formula, symmetry, system, method, average Mössbauer isomer shift (IS) referenced to iridium metal [mm/s]
tetragonal Ir3Ni, "I4/mmm, tetragonal", 193Ir nuclear gamma resonance (NGR) spectrum, r2SCAN, 0.34
orthorhombic Ir2Hf3Sc, "Pmc2_1, orthorhombic", 193Ir nuclear gamma resonance (NGR) spectrum, r2SCAN, 2.45
tetragonal Sn4PdIr3Ca2, "P-4m2, tetragonal", 193Ir nuclear gamma resonance (NGR) spectrum, r2SCAN, 0.12
tetragonal Sn3Ir4MgY2, "P-4m2, tetragonal", 193Ir nuclear gamma resonance (NGR) spectrum, r2SCAN, -0.07
tetragonal CuIr8, "I4/mmm, tetragonal", 193Ir nuclear gamma resonance (NGR) spectrum, r2SCAN, 0.10
monoclinic Ir3Rh3Ca2B4, "P2/m, monoclinic", 193Ir nuclear gamma resonance (NGR) spectrum, r2SCAN, -0.06
Y5ScIr6, Cmmm, 193Ir Mössbauer spectrum, r2SCAN, 1.29
tetragonal Ir12Fe3Mn, "P4/mmm, tetragonal", 193Ir nuclear gamma resonance (NGR) spectrum, r2SCAN, 0.40